{"compound": "rhombohedral Ni-Ag compound NiAg (10-10) surface", "space_group": "R-3m", "system": "film 4.7 angstroms in thickness", "method": "PET-OMAD-S (machine-learned potential)", "surface formation energy [J/m^2]": 1.39}
{"compound": "orthorhombic O4SiTi (010) surface", "space_group": "Cmmm", "system": "film 6.4 angstroms in thickness", "method": "SevenNet-0 (machine-learned potential)", "surface formation energy [J/m^2]": 0.62}
{"compound": "tetragonal ZrFePdSi2 (zirconium iron palladium silicide)", "space_group": "I-4m2", "system": "(100) face, film 7.7 angstroms in thickness", "method": "PBE", "remark": "doubtful", "surface formation energy [J/m^2]": 2.04}
{"compound": "TaW", "space_group": "Cmmm", "system": "(010) surface, 11.5 Å film", "method": "LDA", "remark": "doubtful: it includes the strain energy of another functional's geometry", "surface formation energy [J/m^2]": 3.11}
{"compound": "hexagonal CaClF (11-20) surface", "space_group": "P63/mmc", "system": "film 5.9 angstroms in thickness", "method": "r²SCAN+rVV10", "surface formation energy [J/m^2]": 0.79}
{"compound": "tetragonal O5PTa (100) surface", "space_group": "P4/nmm", "system": "film 16.2 angstroms in thickness", "method": "vdW-DF-cx", "remark": "doubtful: it includes the strain energy of another functional's geometry", "surface formation energy [J/m^2]": 1.55}
{"compound": "trigonal C2GeSi2Sn (11-20) surface", "space_group": "P3m1", "system": "film 7.0 angstroms in thickness", "method": "PBEsol", "surface formation energy [J/m^2]": 1.05}
{"compound": "orthorhombic HfVSi4 (hafnium vanadium silicide)", "space_group": "Amm2", "system": "(010) face, film 7.1 angstroms in thickness", "method": "PBE", "surface formation energy [J/m^2]": 1.62}
{"compound": "rock-salt HfN", "space_group": "Fm-3m", "system": "(001) surface, 11.2 Å film", "method": "PBEsol", "surface formation energy [J/m^2]": 1.74}
{"compound": "Al2S3", "space_group": "R-3c", "system": "(10-10) surface, 3.5 Å film", "method": "r2SCAN", "surface formation energy [J/m^2]": 0.18}
{"compound": "tetragonal Hg3S2Se (100) surface", "space_group": "I-4m2", "system": "film 8.4 angstroms in thickness", "method": "SevenNet-0 (machine-learned potential)", "surface formation energy [J/m^2]": 0.09}
{"compound": "ferroelectric LiO3Ta (11-20) surface", "system": "film 10.3 angstroms in thickness", "method": "rVV10", "remark": "doubtful: it includes the strain energy of another functional's geometry", "surface formation energy [J/m^2]": 1.47}
{"compound": "rock-salt FK (001) surface", "system": "film 8.1 angstroms in thickness", "method": "PET-OMAD-S (machine-learned potential)", "surface formation energy [J/m^2]": 0.19}
{"compound": "orthorhombic OsSb2 (osmium antimonide)", "space_group": "Pnnm", "system": "(100) face, film 11.9 angstroms in thickness", "method": "LDA", "surface formation energy [J/m^2]": 2.27}
{"compound": "Au", "space_group": "Fm-3m", "system": "(111) surface, 21.2 Å film", "method": "WC", "surface formation energy [J/m^2]": 0.99, "expt.": "Au (Fm-3m): mean surface energy = 1.41 J/m² (near melting point)"}
{"compound": "CdSe", "space_group": "Fm-3m", "system": "(110) surface, 9.9 Å film", "method": "PET-MAD-S 1.6 (machine-learned potential)", "surface formation energy [J/m^2]": 0.64}
{"compound": "corundum (Al2O3)", "system": "(0001) face, film 4.4 angstroms in thickness", "method": "PET-OMat-S+D3(BJ) (machine-learned potential)", "surface formation energy [J/m^2]": 2.14, "expt.": "Al2O3 (R-3c): mean surface energy = 1 J/m² (from equilibrium with liquid nickel, sessile drop)"}
{"compound": "scheelite-type O4VY (001) surface", "system": "film 11.3 angstroms in thickness", "method": "revPBE", "remark": "doubtful: it includes the strain energy of another functional's geometry", "surface formation energy [J/m^2]": 0.51}
{"compound": "trigonal Ag-In-Sn compound AgInSn (11-20) surface", "space_group": "P3m1", "system": "film 5.2 angstroms in thickness", "method": "r²SCAN+D3(BJ)", "remark": "doubtful: it includes the strain energy of another functional's geometry", "surface formation energy [J/m^2]": 0.63}
{"compound": "tetragonal LaCu2Ge2 (lanthanum copper germanide)", "space_group": "I4/mmm", "system": "(100) face, film 4.2 angstroms in thickness", "method": "PBE", "remark": "doubtful: it includes the strain energy of another functional's geometry", "surface formation energy [J/m^2]": 1.19}
{"compound": "rhombohedral YAlO3 (yttrium aluminum oxide)", "space_group": "R-3c", "system": "(11-20) face, film 5.3 angstroms in thickness", "method": "PBEsol", "surface formation energy [J/m^2]": 1.33}
{"compound": "rhombohedral Pb2SSe (11-20) surface", "space_group": "R-3m", "system": "film 6.5 angstroms in thickness", "method": "MS2", "remark": "doubtful: it includes the strain energy of another functional's geometry", "surface formation energy [J/m^2]": 0.63}
{"compound": "CuNbO3", "space_group": "R-3c", "system": "(11-20) surface, 5.1 Å film", "method": "PBEsol", "surface formation energy [J/m^2]": 0.75}
{"compound": "4H-ZnS", "space_group": "P63mc", "system": "(11-20) surface, 7.7 Å film", "method": "RPBE", "remark": "doubtful: it includes the strain energy of another functional's geometry", "surface formation energy [J/m^2]": 0.35}
{"compound": "LiCuClBr", "space_group": "P3m1", "system": "(11-20) surface, 15.5 Å film", "method": "PBEsol", "surface formation energy [J/m^2]": 0.05}
{"compound": "CuBS2", "space_group": "I-42d", "system": "(110) surface, 3.6 Å film", "method": "PET-OMAD-S (machine-learned potential)", "surface formation energy [J/m^2]": 0.31}
{"compound": "orthorhombic Cu-Sn compound CuSn4 (110) surface", "space_group": "Ccce", "system": "film 5.7 angstroms in thickness", "method": "PBE", "surface formation energy [J/m^2]": 0.34}
{"compound": "rock-salt CrTe (001) surface", "system": "film 8.6 angstroms in thickness", "method": "SevenNet-l3i5 (machine-learned potential)", "surface formation energy [J/m^2]": 0.48}
{"compound": "GaAlO3", "space_group": "R3c", "system": "(11-20) surface, 4.9 Å film", "method": "PBE+D3", "remark": "doubtful: it includes the strain energy of another functional's geometry", "surface formation energy [J/m^2]": 1.95}
{"compound": "cubic Au-Ga-Al compound AuGaAl (110) surface", "space_group": "F-43m", "system": "film 6.5 angstroms in thickness", "method": "PBE", "surface formation energy [J/m^2]": 0.88}
{"compound": "rutile VO2", "space_group": "P42/mnm", "system": "(001) surface, 5.6 Å film", "method": "LDA", "remark": "doubtful: it includes the strain energy of another functional's geometry", "surface formation energy [J/m^2]": 1.66}
{"compound": "rhombohedral Hg2STe (11-20) surface", "space_group": "R3m", "system": "film 6.6 angstroms in thickness", "method": "MACE-MPA-0 (machine-learned potential)", "surface formation energy [J/m^2]": 0.09}